r2SCAN predicts that a Ga(Al) center in Ni5Al (space group Cmmm, orthorhombic) (1 in 6) has a density of states within about 0.4 eV of the Fermi energy of 0.863 states/eV per atom, an electron spin polarization in an energy window around E_F of -53.08 %, a total magnetization of the cell of 12.86 μB and a highest spin moment of any atom of 0.503 μB. MS0 gives Ti5NbC3 (space group C2/m, monoclinic) a density of states within about 0.4 eV of the Fermi energy of 0.559 states/eV per atom. PBEsol gives a neutral Ru-on-Ti antisite in TiMnRuSi (space group F-43m) (32-atom cell) a density of states within about 0.4 eV of the Fermi energy of 0.810 states/eV per atom, an electron spin polarization in an energy window around E_F of -37.86 %, a total magnetization of the cell of 6.839 μB and a highest spin moment of any atom of 1.136 μB. rev-vdW-DF2 gives Sc4Pt2CuZn (space group C2/m, monoclinic) a density of states within about 0.4 eV of the Fermi energy of 0.673 states/eV per atom. LDA predicts that a C(N) center (next to 3 Cr and 3 Nb) in Cr2NbMoN4 (space group P3m1, trigonal) (1 in 16) has a density of states within about 0.4 eV of the Fermi energy of 0.516 states/eV per atom. r2SCAN gives ZrPdSi (space group P31m, trigonal) a density of states within about 0.4 eV of the Fermi energy of 0.454 states/eV per atom. r2SCAN gives TiRhCu4 (space group F-43m, cubic) a density of states within about 0.4 eV of the Fermi energy of 0.618 states/eV per atom. MS-PBEl gives a neutral Va(Si) center in TaVSi2As2 (space group P4mm, tetragonal) (24-atom cell) a density of states within about 0.4 eV of the Fermi energy of 0.376 states/eV per atom. r2SCAN predicts that Nb5Mo7Pt2Al2 (space group Pm) has a density of states within about 0.4 eV of the Fermi energy of 0.872 states/eV per atom. r²SCAN+SOC gives Ga substituting for Si (site 4 of 5) in Ta3Si5C8 (space group Pm) (1 in 10) a density of states within about 0.4 eV of the Fermi energy of 0.338 states/eV per atom. HSE06 predicts that a Li(Au) center (next to 6 Ga and 3 Sc) in ScAuGa (space group P31m, trigonal) (1 in 9) has a density of states within about 0.4 eV of the Fermi energy of 0.251 states/eV per atom. r2SCAN gives a Ni(Co) center (next to 12 Co) in Ru2RhCo5 (space group P3m1, trigonal) (20% Ni) a density of states within about 0.4 eV of the Fermi energy of 0.962 states/eV per atom, an electron spin polarization in an energy window around E_F of -21.75 %, a total magnetization of the cell of 8.504 μB and a highest spin moment of any atom of 2.029 μB. rVV10 gives ordered HfSe1.25Te0.75 (space group Pm, monoclinic) a density of states within about 0.4 eV of the Fermi energy of 0.167 states/eV per atom. PBEsol predicts that Ta3Bi2S6 (space group P63/mcm, hexagonal) has a density of states within about 0.4 eV of the Fermi energy of 0.376 states/eV per atom. HSE06 gives a Zr(Ti) center (14-fold site) in Ti (space group P6/mmm, hexagonal) (1 in 36) a density of states within about 0.4 eV of the Fermi energy of 0.648 states/eV per atom. r2SCAN gives a neutral Va(Al) center in ZrIrPdAl (space group F-43m, cubic) (32-atom cell) a density of states within about 0.4 eV of the Fermi energy of 0.506 states/eV per atom. r2SCAN gives IrGa2 (space group P-62m, hexagonal) a density of states within about 0.4 eV of the Fermi energy of 0.273 states/eV per atom. r²SCAN+rVV10 gives Y8Ge5S (space group I-4, tetragonal) a density of states within about 0.4 eV of the Fermi energy of 0.650 states/eV per atom. optPBE-vdW gives MnNi7 (space group Fm-3m, cubic) a density of states within about 0.4 eV of the Fermi energy of 1.269 states/eV per atom, an electron spin polarization in an energy window around E_F of -40.15 % and a highest spin moment of any atom of 3.228 μB. PBEsol gives a neutral Va(Ag) center (next to 11 Ag and 1 Pd) in PdAg8 (space group I4/mmm, tetragonal) (27-atom cell) a density of states within about 0.4 eV of the Fermi energy of 0.269 states/eV per atom. BEEF-vdW gives a neutral Ag vacancy (8-fold site) in Mg5Ag4Cu (space group P4/mmm) (40-atom cell) a density of states within about 0.4 eV of the Fermi energy of 0.296 states/eV per atom. PBEsol gives AgGa2Se4 (space group I-4, tetragonal) a density of states within about 0.4 eV of the Fermi energy of 0.625 states/eV per atom. HISS predicts that a Ru(Zr) center (8-fold site) in Mn5Si3-type Zr5Si3 (10% Ru) has a density of states within about 0.4 eV of the Fermi energy of 0.361 states/eV per atom. r2SCAN gives a neutral Va(Rh) center (9-fold site) in Ce4Rh12Si (space group Im-3m, cubic) (34-atom cell) a density of states within about 0.4 eV of the Fermi energy of 0.909 states/eV per atom. r2SCAN gives a neutral Pd-on-Ga antisite (site 1 of 3) in Ba2PdAu3Ga4 (space group P-4m2) (30-atom cell) a density of states within about 0.4 eV of the Fermi energy of 0.485 states/eV per atom. PBEsol gives Pd2In (space group Pnma) a density of states within about 0.4 eV of the Fermi energy of 0.405 states/eV per atom. MS1 predicts that a Sr(Y) center in YAg2Si2 (space group I4/mmm, tetragonal) (1 in 5) has a density of states within about 0.4 eV of the Fermi energy of 0.226 states/eV per atom. HSE03 gives a neutral Va(Ba) center in infinite-layer BaCuO2 (32-atom cell) a density of states within about 0.4 eV of the Fermi energy of 0.222 states/eV per atom. HSE06 gives a Re(Pd) center in Pd3In (space group Pm-3m, cubic) (1 in 24) a density of states within about 0.4 eV of the Fermi energy of 0.429 states/eV per atom. LDA gives Sc2BiSe (space group C2/m, monoclinic) a density of states within about 0.4 eV of the Fermi energy of 0.510 states/eV per atom. r2SCAN predicts that Zr4TiZn (space group Cmmm, orthorhombic) has a density of states within about 0.4 eV of the Fermi energy of 1.232 states/eV per atom. HSE06 predicts that an Ag(Pd) center in PdNiGa (space group P4/nmm, tetragonal) (1 in 8) has a density of states within about 0.4 eV of the Fermi energy of 0.335 states/eV per atom.